| Formula | Case | Theory | Remark | min. d(Cr–Al), adsorbate Cr to surface Al [Å] | min. d(C–Al), adsorbate C to surface Al [Å] | min. d(C–Ru), adsorbate C to surface Ru [Å] | min. d(O–Ru), adsorbate O to surface Ru [Å] | Largest Δr(Cr–C) upon adsorption [Å] | Largest Δr(C–O) upon adsorption [Å] |
|---|---|---|---|---|---|---|---|---|---|
| adsorbed Cr(CO)<sub>6</sub> on clean RuAl(110) | not dissociated, surface concentration 1.00E14 cm-2 | r²SCAN+rVV10 | at best metastable, as a reacted form is lower in r2SCAN+rVV10 | 2.66 | 2.23 | 2.12 | 2.17 | 0.185 | 0.093 |